DFT results

Formula; Case; Theory; Remark; Minimum Ti–Si bond length [Å]; Largest bonded Ti–Si distance [Å]; Titanium–nitrogen bond distance to the adsorbate [Å]
bare C54-TiSi2(001); "surface Ti atom (bonded to 7 Si, and to N of the adsorbate; 0.1 Å above the adsorbate-free surface's top heavy atom; one of 2 alike) beside intact adsorbed Zr(NMe2)4, coverage 0.64 per nm²"; r2SCAN+rVV10; "the thin slab distorts; the surface is metastable, as it has a lower form; a bond of the surface opens"; 2.60; 2.83; 2.18